First-principles data

With DFT-r2SCAN, we obtain for the (001) surface of IrPt3Pb4 [P21/m] a work function Φ of 4.0 eV.
With DFT-r2SCAN, we obtain for the (001) surface of Zr3InC2Bi [P2/m] a work function Φ of 4.3 eV.
With DFT-r2SCAN, we obtain for the (110) surface of Ti2GaGe3 [Pmma] a work function Φ of 4.3 eV.
Calculations on the (11-22) surface of ThNi5 [P6/mmm] with DFT-r2SCAN yield a work function Φ of 3.9 eV.
Calculations on the (104) surface of Cu3Ga2Al2 [P4/mmm] with DFT-r2SCAN yield a work function Φ of 4.5 eV.
With DFT-r2SCAN, we obtain for the (023) surface of Ba3Ca2Ge3 [Cmcm] a work function Φ of 2.2 eV.
With DFT-r2SCAN, we obtain for the (231) surface of Ru5ZnAl7 [P-1] a work function Φ of 4.8 eV.
Calculations on the (201) surface of TiNi4As2 [P42/mnm] with DFT-r2SCAN yield a work function Φ of 4.7 eV.
Calculations on the (103) surface of ZrTi2N3 [Immm] with DFT-r2SCAN yield a work function Φ of 2.4 eV.
With RPBE, we obtain for the (105) surface of NiIn3 [I4/mmm] (spin-unpolarized) a work function Φ of 3.8 eV.
Calculations on the (111) surface of FeGa3 [P42/mnm] (spin-unpolarized) with DFT-r2SCAN yield a work function Φ of 4.3 eV.
Calculations on the (110) surface of Nb2Ga2GeSi [Amm2] with DFT-r2SCAN yield a work function Φ of 4.3 eV.
Calculations on the (11-20) surface of Ni2IrGa3 [P-3m1] (spin-unpolarized) with DFT-r2SCAN yield a work function Φ of 4.8 eV.
Calculations on the (001) surface of Ba12HgPt5O18 [P-1] with DFT-r2SCAN yield a work function Φ of 1.9 eV.
With DFT-r2SCAN, we obtain for the (210) surface of B2 RhIn a work function Φ of 4.4 eV.
With DFT-r2SCAN, we obtain for the (100) surface of SrNiGa3 [I4mm] (spin-unpolarized) a work function Φ of 3.7 eV.